Simulation summary

| Formula | Space group | System | Method | Result |
|---|---|---|---|---|
| B2IrSc | Pnma | spin-unpolarized | DFT-r2SCAN | density 9.52 g/cm³; cohesive energy per atom 6.59 eV per atom; electronic DOS g(EF) 0.126 per eV per atom |
| S5Sc2Zn2 | C2/c | - | r2SCAN+rVV10 | density 3.48 g/cm³; signed distance to the hull of all other phases (positive above) 106 meV per atom; cohesive energy per atom 4.58 eV per atom |
| YSi2N3 | Pba2 | - | DFT-r2SCAN | density 4.04 g/cm³; signed distance to the hull of all other phases (positive above) 175 meV per atom; cohesive energy per atom 5.92 eV per atom |
| Ag2S3SnZn | C2 | - | r2SCAN+rVV10 | density 5.55 g/cm³; signed distance to the hull of all other phases (positive above) 49 meV per atom; cohesive energy per atom 3.41 eV per atom |